DFT results

Calculations on $\mathrm{Ga_{Si}}$ (3-fold site) in PtLaSi$_{2}$ (C2/c, no. 15) (1 of 16 replaced) with HSE06 (remark: doubtful: it includes the strain energy of another functional's geometry) yield an energy of substitution of 0.2 eV.